Computed values

Ca3BaGe8 (space group #155), -4.5% uniaxial strain along [0001]
functional: r2SCAN
E_strained − E_unstrained: 15.00 meV per atom
uniaxial tensile stress (negative in compression): -4.386 GPa

Ni2Sr4Ba2SO7 (space group #2)
functional: PBEsol
V/N: 17.6 Å^3/atom

PtSe2 (space group #166)
functional: HSE06
computed bandgap: 0.52 eV
experiment: PtSe2 (1T, P-3m1): band gap 0.62 eV (film, bilayer, scanning tunneling spectroscopy)

Mg2Cd2SSe3 (space group P3m1)
functional: WC
hole effective mass (harmonic mean over directions): 0.380 m_e

TiZr2In (space group #123)
functional: PBEsol
electronic density of states near the Fermi level (within about 0.2 eV): 0.934 states/eV per atom
avg. Fermi velocity vF: 2.935 10⁵ m/s
Drude ħω_p (rms average over x, y and z): 4.225 eV
in-plane Drude plasma frequency: 4.363 eV
c-axis Drude plasma frequency: 3.934 eV
direction-averaged ρλ: 11.94 10⁻¹⁶ Ω m²

Ni4PdCo (space group #156)
functional: EAM (force field)
V/N: 11.8 Å^3/atom

Ir3Ru (space group #47)
functional: WC
remark: doubtful: it includes the strain energy of another functional's geometry
ΔE relative to I4/mmm: 7.54 meV per atom

NbScO4 (space group #12)
functional: r2SCAN
static εr: 21.3